DFT results

HfRu₂TiO₈ in No. 35 / PET-OMAD-S (machine-learned potential) / shear modulus (Hill average): 80.42 GPa / Young's modulus (Hill average): 216.9 GPa / Poisson's ratio (Hill average): 0.349 / longitudinal speed of sound in a polycrystal: 6.989 km/s / transverse speed of sound in a polycrystal: 3.369 km/s / elastic Debye temperature: 509.0 K